Within r2SCAN meta-GGA, the (100) surface of Ti8Zn (space group I4/mmm) (8.6 Å film) is found to have a near-Fermi-level density of states (DOS, window half-width ≈ 0.2 eV) of 1.335 states/eV per atom.
The (10-10) surface of Pd4Cu3Al2 (space group #164) (10.9 Å film) was studied in GGA-PBEsol (remark: doubtful), where its near-Fermi-level density of states (DOS, window half-width ≈ 0.2 eV) equals 0.341 states/eV per atom.
The (110) surface of YAuAgIn (space group F-43m) (7.3 Å film) was studied in DFT-LDA, where its near-Fermi-level density of states (DOS, window half-width ≈ 0.2 eV) equals 0.674 states/eV per atom.
The (100) surface of BaCuGa3 (space group #107) (8.8 Å film) was studied in DFT-LDA (remark: doubtful), where its near-Fermi-level density of states (DOS, window half-width ≈ 0.2 eV) equals 0.639 states/eV per atom.
Within GGA-PBEsol, the (001) surface of Fe2Pd6Au (space group #69) (11.7 Å film) is found to have a near-Fermi-level density of states (DOS, window half-width ≈ 0.2 eV) of 0.783 states/eV per atom, a degree of spin polarisation around EF of -61.77 % and a max. atomic spin moment ms of 3.411 μ_B.
Within HSE06 hybrid DFT, a slab cut parallel to the (010) plane of Hf2TiIrO8 (about 10 Å thick ({110} on the underlying tetragonal axes), with S for the outermost O) is found to have a near-Fermi-level density of states (DOS, window half-width ≈ 0.2 eV) of 0.067 states/eV per atom, a degree of spin polarisation around EF of -100 % and a max. atomic spin moment ms of 0.451 μ_B.
The (101) surface of Ga6Sn (space group #125) (4.7 Å film) was studied in HSE06 hybrid DFT (remark: doubtful), where its near-Fermi-level density of states (DOS, window half-width ≈ 0.2 eV) equals 0.252 states/eV per atom.
Within GGA-PBEsol, the (111) surface of Cr2Pt6B (space group #225) (9.2 Å film) is found to have a near-Fermi-level density of states (DOS, window half-width ≈ 0.2 eV) of 1.030 states/eV per atom, a degree of spin polarisation around EF of 64.89 % and a max. atomic spin moment ms of 3.375 μ_B.
Within r²SCAN+D3(BJ), Cs2PdAuO4 (space group #38) is found to have a near-Fermi-level density of states (DOS, window half-width ≈ 0.2 eV) of 0.724 states/eV per atom.
Within rVV10, a 2D form of Nb3VTe8 (space group #166) (2 layers) (remark: not the ground state) is found to have a near-Fermi-level density of states (DOS, window half-width ≈ 0.2 eV) of 0.544 states/eV per atom, a degree of spin polarisation around EF of 9.44 % and a max. atomic spin moment ms of 1.723 μ_B.
Within r2SCAN meta-GGA, the (100) surface of HfFeNiSi2 (space group #119) (7.4 Å film) is found to have a near-Fermi-level density of states (DOS, window half-width ≈ 0.2 eV) of 0.596 states/eV per atom, a degree of spin polarisation around EF of 5.09 % and a max. atomic spin moment ms of 2.769 μ_B.
Within HSE06 hybrid DFT, the (100) surface of Sc6CN2 (space group #12) (13.7 Å film) is found to have a near-Fermi-level density of states (DOS, window half-width ≈ 0.2 eV) of 0.507 states/eV per atom.